DFT results

crystal	case	functional	average nearest-neighbor distance [Å]	extent of the slab's atomic coordinates along the surface normal [Å]	shortest nearest-neighbor distance [Å]
Ruddlesden-Popper FeSr$_{2}$O$_{4}$ (001) surface	6.2-Å-thick slab	DFT-PBE	2.118	3.836	1.918